optB88-vdW//rev-vdW-DF2 run on reaction MoCp2Cl2* + H* → MoCp2Cl* + HCl* on Mo(110) precovered with 11.4 H per nm², 1.75 nm² surface supercell (remark: the same calculation in rev-vdW-DF2 missed its lab check on clean surfaces' barriers; an adsorbed state may be short-lived; a lower path, on which other bonds change too, may exist; only an estimate, as no saddle converged) finished: activation barrier with respect to the separately adsorbed reactants = 3.18 eV